rev-vdW-DF2 run on Al(CH3)2Cl_ad on the IrAl(110) facet terminated by both Al and Ir and already bearing CH3 at a surface density of 7.8 nm⁻², lateral cell area: 1.02 nm² (remark: this method missed its lab check on clean surfaces; it binds differently on the clean surface) finished: adsorption energy penalty vs. the clean surface (positive = weaker binding) = 1.34 eV
HISS run on carbon interstitial (C_i) in the vicinity of the Al2O3–4H-SiC(0001) interface, 0.6 Å past interface 2 into amorphous Al2O3 on the 4H-SiC(000-1) C face, bonds to 1 C and 1 O when charged +2, to 1 Al, 1 C and 1 O when charged -4 (remark: one site in one model; a metastable level in HSE06; the same calculation in HSE06 missed its lab check) finished: Et − Ev (+2/+1), 4H-SiC = 0.95 eV
r2SCAN run on W substituting for Ru at the RuAl(110)/Si-terminated 3C-SiC(111) coincidence interface, 1.64 nm² of interface per solute atom, surface cell ratio 13:20, relative rotation 16.1°, residual SiC strain 0.8% / -1.3% (remark: not checked against measurements; an idealized interface, with no sites tried inside the SiC; the host has moments that may be an artifact; includes a transfer of charge that parted faces wouldn't have) finished: energy of segregation to the SiC free surface created by fracture, from a substitutional site in bulk RuAl (negative if exothermic) = 1.87 eV
r²SCAN ΔSCF run on a-GaZnO (Ga:Zn = 5:1), O atom (neighbours Ga at 1.83 Å (which has 4 O), Ga at 1.94 Å (5 O), Ga at 1.96 Å (4 O); 2.61 Å from the defect) at an O vacancy holding two H (charge 0; as two H on metals; the missing O was bonded to 3 Ga; nearest metals Ga at 1.8 Å, Ga at 2.1 Å, Ga at 2.2 Å, Ga at 3.1 Å and Zn at 3.4 Å) (remark: not checked against measurements; a learned potential made the glass) finished: O 1s XPS binding energy shift vs. the mean over O atoms in the defect-free film = 0.45 eV